Simulation summary

* underdense amorphous InGaZnO<sub>4</sub> of density 5.53 g/cm³, Zn atom (bonded to 4 O at 1.92 to 2.03 Å), defect-free quenched configuration #8: LAK on r²SCAN geometries (remark: such values missed their lab check; a learned potential made the glass) ⁶⁷Zn quadrupolar coupling constant C_Q 9.4 MHz